Simulation summary

With PBE, we obtain for the (110) surface of NbFeSb (F-43m) (4.2 Å film) (remark: doubtful) a conduction band minimum below the vacuum level of 4.1 eV.
Calculations on Mg2ZnO3 (Immm, #71) with PBE yield a cell volume per atom of 10 Å^3/atom.